crystal & space group & system & method & remark & result \\
\hline
silica (SiO2) & P3121 & decohesion between adjacent (10-10) planes, α-quartz, cut through a 0.61 Å interplanar gap, terminations Si and O & r2SCAN+rVV10 on r2SCAN geometries & not checked against measurements; may depend on the slab's thickness & ideal work of separation W_sep to create two unrelaxed surfaces 6.65 J/m² \\
cubic diamond (carbon) & - & substitutional aluminum next to a carbon interstitial, charge -2, Cs symmetry, local vibrational mode: the highest of 5 found about its light atoms, mainly a stretch of C-C & HSE06 at r2SCAN's lattice & the defect has a further local mode, which wasn't calculated & harmonic wavenumber ν̃ 1860 cm⁻¹ \\
interstitial H in amorphous In-Si oxide (In:Si = 5:1) & - & mean over sites, Fermi level at the conduction band minimum, against ½H2 & DD-PBE0 & a learned potential made the glass; not checked against measurements; some of its traps are shallow in r2SCAN, and may ionise in a larger cell & formation energy in charge state -1 0.08 eV \\
an extra Co atom in amorphous Zn2SiO4 & - & charge +3, Fermi level at mid-gap, mean over cells' lowest sites & HSE06 on r2SCAN geometries & not checked against measurements; a learned potential made the glass & insertion energy relative to an isolated Co atom -3.72 eV \\
F at a subsurface interstitial site of Al-terminated Al3Ti(110) & - & most favorable subsurface site in the top 2.15 Å for the most weakly adsorbed atom at a coverage of 5.7 F atoms per nm² (4 per supercell), the rest left on the surface & rev-vdW-DF2 & - & ν_min(F) (lowest of 3 modes, fixed host) 158 cm⁻¹; vibrational wavenumber of F in the frozen host (intermediate mode of three) 193 cm⁻¹; F vibrational frequency (highest of three modes, frozen lattice) 349 cm⁻¹ \\
BaZrO3 in the perovskite structure with 1 Nb and 1 N substituting for Zr and O, respectively, per 8 f.u. & - & lowest-energy config. found, stress σ = 0, s.g. P4 & DD-PBE0 on r2SCAN+rVV10 geometries & not checked against measurements & calculated band gap 4.10 eV \\
SiH3N(CH3)2* scission to SiH2N(CH3)2* + H* over Ni-terminated δ-phase Ni2Si (100) (lattice axes b < a < c) carrying 5.7 preadsorbed CO per nm² & - & slab cell with a surface area of 1.05 nm² & rev-vdW-DF2 & this method missed its lab check on clean surfaces' barriers; the layer rearranges into a higher form than its reference, and a lower one may exist & TS energy vs. gas-phase reactant -1.56 eV; ETS(covered) − ETS(clean), both relative to the gas phase 0.54 eV \\
the reactant complex of the gas-phase ligand exchange Nb(C2H5)F4 + Zn(C2H5)2 → Nb(C2H5)2F3 + Zn(C2H5)F & - & singlet & PW6B95-D3(BJ)//ωB97X-D3(BJ) & not checked against measurements & enthalpy at 298 K with respect to the infinitely separated reactants -21.7 kJ mol⁻¹ \\
bare Pd(111) & - & C atom (bonded to 3 H and C; one of 2 alike) of intact adsorbed iPrOH, coverage 0.95 per nm² & PBEsol ΔSCF on r2SCAN+rVV10 geometries & - & C 1s BE (vs. EF, one-point calibration to experiment) 284.17 eV \\
ZrO2 & Pca21 & polar orthorhombic structure, axes b < c < a, in shear on (001) along [100], other stresses relaxed & GGA-PBEsol & not checked against measurements; the functionals may not fail in the same way & γ_eng at τ_peak 7.0 % \\
alpha-Al2O3 & R-3c & C on Al's site next to a vacancy of O, net spin 0 μB at charge +3 and 1 μB at charge +2, in a metastable form at charge +2 & HISS + one-dimensional multiphonon theory with HSE06 coupling & it has rearranged away from the named sites; one charge is never the lowest (negative U); an unsure charge correction; from an extrapolated curve; other routes probably dominate; such values missed their lab check badly, and real capture can be far faster & direct nonradiative multiphonon electron capture cross section at T = 300 K, initial charge state +3 1.6e-21 cm² \\
amorphous In-Ga-Zn oxide (In:Ga:Zn = 2:3:1) & - & Ga atom (bonded to 4 O; 3.39 Å from the defect) at interstitial H (charge -1; as H on metal; nearest metals Zn at 1.6 Å, Zn at 1.8 Å, In at 2.6 Å, Ga at 3.1 Å and Ga at 3.4 Å) & LAK on r2SCAN geometries & such values missed their lab check; a learned potential made the glass; usually not the lowest form at this charge; includes a lasting rearrangement of the glass & quadrupole interaction constant C_Q of the ⁷¹Ga nucleus 15.5 MHz \\